Simulation summary

[transition-state theory on ωB97M-V//r2SCAN+rVV10] beta-Si3N4 (0001) with 6.0 OH and 6.0 NH groups per nm², reaction O-H* + Hf(OtBu)4 → O-Hf(OtBu)3* + tBuOH (Hf(OtBu)4 = tetrakis(tert-butoxo)hafnium), surface cell area 1.50 nm², p = 10 Pa (remark: not checked against measurements; the slab has a lower form): log10 of the desorption rate constant of the gaseous product in s⁻¹ at 250 °C = 12.7
[r2SCAN+rVV10] free-standing (111) slab of polar orthorhombic (Pca21) Hf0.5Zr0.5O2 with 5 cation layers, polar axis along c, alternating Hf and Zr planes, 2 H2O adsorbed on each surface and 1 H⁺ transferred from the positive to the negative surface per 45 Å² cell (remark: not checked against measurements): average metal–oxygen bond distance for O bonded to 3 cations at the positively poled surface = 2.16 Å, mean QTAIM charge of O with 3 nearest-neighbour cations at the polarisation's positive face = -1.32 e, average metal–oxygen bond distance for O bonded to 4 cations at the positively poled surface = 2.18 Å, mean QTAIM charge of O with 4 nearest-neighbour cations at the polarisation's positive face = -1.34 e, mean metal–OH distance for OH bonded to 2 metal atoms at the positive polar face = 2.25 Å, mean net charge from Bader analysis of OH with 2 cation neighbours on the polarisation's positive face = -0.70 e